formula  functional  energy from the start [eV]
Si: the Si(001) surface with 1 C, 2 O and 3 H added, structure a568bb  Ours   (PBEsol)  0.78
HfO2: polar orthorhombic HfO2 with 1 Si, 1 Y and 1 H added, and 2 Hf removed, structure f190cc  Ours   (PBEsol)  -0.07